LDA gives Li2HfBr6 (space group P-31m, trigonal) an elastic constant C13 of 8.76 GPa, an elastic constant C33 of 36.60 GPa, an elastic constant C44 of 8.44 GPa and a Poisson's ratio (Hill average) of 0.252.
SG4 predicts that Ca2ZnCdSi2 (space group C2/m, monoclinic) has a calculated band gap of 0.00 eV.
PBEsol predicts that SnCSi (space group P3m1, trigonal) has a formation energy of 0.65 eV/atom.
r2SCAN predicts that Ta5Ru (space group C2/m, monoclinic) (+3% strain applied along the [010] axis) has a density of states within about 0.2 eV of the Fermi level of 0.642 states/eV per atom, an energy relative to the unstrained cell of 9.892 meV/atom and a uniaxial stress, positive in tension of 6.298 GPa.
WC predicts that RbMgH2F (space group P4/mmm, tetragonal) has an elastic Debye temperature of 459.8 K.
HSE06 predicts that Li3Tl2Br5 (space group C2/m, monoclinic) has a formation energy of -1.41 eV/atom.
PET-MAD-S 1.6 (machine-learned potential) gives cubic TiAl3 ((001) in-plane biaxial strain of +0.5%) (remark: without LO-TO splitting) a highest zone-center phonon frequency of 362 cm-1.
SCAN+rVV10 predicts that Pd3In2 (space group I4/mmm, tetragonal) (using the Pd3Al2 cell parameters) has a calculated band gap of 0.00 eV.